| crystal | space group | case | theory | remark | result |
|---|---|---|---|---|---|
| Hf0.259Zr0.741Se2 | P-3m1 | random alloy | r²SCAN+rVV10 | - | enthalpy of mixing 0.3 meV/atom; interaction parameter Ω 0.005 eV per shared site; ρ 5.90 g/cm^3; excess volume over the linear Vegard interpolation between end members 0.0 % |
| Sr2.238Ca0.762SnO | Pm-3m | random alloy | r²SCAN+rVV10 | - | enthalpy of mixing 14.6 meV/atom; interaction parameter Ω 0.129 eV per shared site; ρ 4.67 g/cm^3; excess volume over the linear Vegard interpolation between end members 0.4 % |
| SrCuS$_{0.267}$Te$_{0.733}$F | P4/nmm | random alloy | r2SCAN | - | enthalpy of mixing 8.3 meV/atom; interaction parameter Ω 0.169 eV per shared site; ρ 5.73 g/cm^3; excess volume over the linear Vegard interpolation between end members 0.7 % |
| LaRu$_{0.5}$Co$_{0.5}$Si | P4/nmm | random alloy | r²SCAN+rVV10 | - | enthalpy of mixing 8.3 meV/atom; interaction parameter Ω 0.100 eV per shared site; net spin magnetic moment per atom 0.00 Bohr magnetons per atom; ρ 6.72 g/cm^3; excess volume over the linear Vegard interpolation between end members -0.7 % |
| PdSi$_{0.5}$Ge$_{0.5}$ | Pnma | random alloy | r2SCAN | - | enthalpy of mixing 4.7 meV/atom; interaction parameter Ω 0.038 eV per shared site; ρ 8.42 g/cm^3; excess volume over the linear Vegard interpolation between end members 0.1 % |
| SrV0.25Nb0.75O3 | Pm-3m | random alloy | r²SCAN+U | - | enthalpy of mixing -65.7 meV/atom; interaction parameter Ω -1.752 eV per shared site; net spin magnetic moment per atom 0.12 Bohr magnetons per atom; ρ 5.63 g/cm^3; excess volume over the linear Vegard interpolation between end members 1.4 % |
| WTeSe | P6$_3$/mmc | random alloy | r²SCAN+rVV10 | - | enthalpy of mixing 19.0 meV/atom; interaction parameter Ω 0.114 eV per shared site; ρ 9.23 g/cm^3; excess volume over the linear Vegard interpolation between end members 1.4 % |
| Fe$_{0.5}$Co$_{0.5}$Al | Pm-3m | random alloy | r2SCAN | - | enthalpy of mixing 18.6 meV/atom; interaction parameter Ω 0.149 eV per shared site; ρ 5.98 g/cm^3; excess volume over the linear Vegard interpolation between end members -2.5 % |
| Pb$_{0.361}$Cd$_{0.639}$Se | P6$_3$mc | random alloy | r²SCAN+rVV10 | The cell didn't keep the structure that is given, since its atoms moved up to 1.8 Å from their sites, so its values are those of a distorted form | enthalpy of mixing 44.3 meV/atom; interaction parameter Ω 0.384 eV per shared site; ρ 6.30 g/cm^3; excess volume over the linear Vegard interpolation between end members -4.1 % |
| InNb$_{0.25}$Ta$_{0.75}$O$_4$ | P2/c | random alloy | r2SCAN | - | enthalpy of mixing -0.1 meV/atom; interaction parameter Ω -0.002 eV per shared site; ρ 7.73 g/cm^3; excess volume over the linear Vegard interpolation between end members 0.0 % |
| Hf0.9Zr0.1S3 | P21/m | random alloy | r²SCAN+rVV10 | - | enthalpy of mixing 0.0 meV/atom; interaction parameter Ω 0.001 eV per shared site; ρ 5.39 g/cm^3; excess volume over the linear Vegard interpolation between end members 0.0 % |
| Ba$_5$V$_{1.25}$Co$_{3.75}$O$_{14}$ | C2/m | random alloy | r²SCAN+U | The cell didn't keep the structure that is given, since the atoms of one kind of site moved 0.35 Å together, so its values are those of a distorted form | enthalpy of mixing -68.9 meV/atom; interaction parameter Ω -1.763 eV per shared site; ρ 5.92 g/cm^3; excess volume over the linear Vegard interpolation between end members 0.1 % |
| AgCuZnSnS$_4$ | I-42m | random alloy | r2SCAN | - | enthalpy of mixing 9.4 meV/atom; interaction parameter Ω 0.150 eV per shared site; ρ 4.71 g/cm^3; excess volume over the linear Vegard interpolation between end members -0.2 % |
| Sb$_{0.733}$Bi$_{1.267}$Te$_3$ | R-3m | random alloy | r²SCAN+rVV10 | - | enthalpy of mixing 1.3 meV/atom; interaction parameter Ω 0.014 eV per shared site; ρ 7.14 g/cm^3; excess volume over the linear Vegard interpolation between end members 0.0 % |
| MnIr$_{0.25}$Al$_{0.75}$ | P4/mmm | random alloy | r2SCAN | - | enthalpy of mixing -6.2 meV/atom; interaction parameter Ω -0.066 eV per shared site; net spin magnetic moment per atom 0.00 Bohr magnetons per atom; ρ 7.24 g/cm^3; excess volume over the linear Vegard interpolation between end members 2.4 % |
| MnRh$_{0.5}$Pt$_{0.5}$ | Pm-3m | random alloy | r2SCAN | - | enthalpy of mixing 36.7 meV/atom; interaction parameter Ω 0.294 eV per shared site; net spin magnetic moment per atom 0.00 Bohr magnetons per atom; ρ 11.69 g/cm^3; excess volume over the linear Vegard interpolation between end members 0.6 % |
| SiGeON2 | Cmc21 | random alloy | r2SCAN | - | enthalpy of mixing 8.7 meV/atom; interaction parameter Ω 0.087 eV per shared site; ρ 3.76 g/cm^3; excess volume over the linear Vegard interpolation between end members -0.3 % |
| Cu$_2$ZnSn$_{0.625}$Ge$_{0.375}$S$_4$ | I-4 | random alloy | r2SCAN | - | enthalpy of mixing 2.7 meV/atom; interaction parameter Ω 0.091 eV per shared site; ρ 4.53 g/cm^3; excess volume over the linear Vegard interpolation between end members 0.0 % |
| GdTi$_{0.625}$V$_{0.375}$O$_3$ | Pnma | random alloy | r²SCAN+U | - | enthalpy of mixing -7.8 meV/atom; interaction parameter Ω -0.167 eV per shared site; net spin magnetic moment per atom 1.13 Bohr magnetons per atom; ρ 7.18 g/cm^3; excess volume over the linear Vegard interpolation between end members 0.2 % |
| Al3InC3 | R-3m | random alloy | r2SCAN | - | enthalpy of mixing 73.2 meV/atom; interaction parameter Ω 0.683 eV per shared site; ρ 4.31 g/cm^3; excess volume over the linear Vegard interpolation between end members 0.4 % |
| Nb$_{0.75}$Ta$_{2.25}$Sn | Pm-3n | random alloy | r2SCAN | - | enthalpy of mixing -0.1 meV/atom; interaction parameter Ω -0.001 eV per shared site; net spin magnetic moment per atom 0.00 Bohr magnetons per atom; ρ 13.31 g/cm^3; excess volume over the linear Vegard interpolation between end members 0.0 % |
| LaFe$_{0.75}$V$_{0.25}$O$_3$ | Pnma | random alloy | r²SCAN+U | - | enthalpy of mixing 3.3 meV/atom; interaction parameter Ω 0.087 eV per shared site; net spin magnetic moment per atom 0.00 Bohr magnetons per atom; ρ 6.57 g/cm^3; excess volume over the linear Vegard interpolation between end members 0.1 % |
| Co0.5Cu1.5MnSn | Fm-3m | random alloy | r2SCAN | - | enthalpy of mixing 4.2 meV/atom; interaction parameter Ω 0.045 eV per shared site; net spin magnetic moment per atom 1.18 Bohr magnetons per atom; ρ 8.53 g/cm^3; excess volume over the linear Vegard interpolation between end members 0.5 % |
| FeTi$_{0.267}$Si$_{0.733}$ | Pm-3m | random alloy | r2SCAN | - | enthalpy of mixing -110.1 meV/atom; interaction parameter Ω -1.126 eV per shared site; ρ 6.89 g/cm^3; excess volume over the linear Vegard interpolation between end members -0.3 % |